First-principles data

Q: What does BLYP give for tetragonal CoTaW6 (space group P4/mmm)?
A: The total magnetic moment per atom is 0.20 μB per atom.